Computed values

ωB97M-V//r²SCAN+rVV10 gives the reaction Ga(CH3)3(g) → Ga(CH3)2* + CH3* (dissociative adsorption; Ga(CH3)2 goes to the As atom and CH3 to the Ga atom) at two bonded surface atoms (bare Ga and bare As) on clean Al$_{0.5}$Ga$_{0.5}$As (110) facet (1.36 nm² cell) (remark: not checked against measurements; one random arrangement of the alloy) a reaction energy relative to the separated reactants of -1.48 eV.
rev-vdW-DF2 predicts that Ta(CH$_{3}$O)$_{5}$* + H* → Ta(CH$_{3}$O)$_{4}$* + CH$_{3}$OH* on Al-terminated Al$_{3}$Ta(110) (remark: this method puts whole depositions too far uphill) has a ΔE$_{rxn}$ (species adsorbed separately) of 0.65 eV.